Q: What does GAM give for a lead-for-indium substitution (6-fold site) in In₃S₄ in I4₁/amd (on 1 of 12 sublattice sites) (remark: doubtful: it includes the strain energy of another functional's geometry)?
A: The ΔE_sub is -0.42 eV.